First-principles data

[r2SCAN molecular dynamics] initially clean Mo(110) with 21.5 F atoms added per nm², recoil ejection of F from the surface, 5.745 eV primary knock-on atom F in the topmost position, 1 F–Mo bond to the slab, directed along the normal toward vacuum, 0.84 nm² cell, 0 K, one simulation: restoring force on F at 7.48 fs = 4.18 eV/Å, restoring force on F at 17.17 fs = 2.73 eV/Å, restoring force on F at 30.45 fs = 1.09 eV/Å, restoring force on F at 44.56 fs = 0.30 eV/Å
[r2SCAN molecular dynamics] hydroxylated monoclinic HfO2(001), with 7.6 bridging OH per nm², then modified (added HF: 0.9 per nm²), recoil ejection of F from the surface, kick along the outward normal to the F atom, which has 1 F-Hf bond to the surface and lies 0.08 Å below the highest atom, 1.06 nm² cell at 0 K, one trajectory after a recoil of 8.409 eV (remark: the fragment may still share charge with the slab where its flight was stopped): restoring force on F at 50.67 fs = 0.69 eV/Å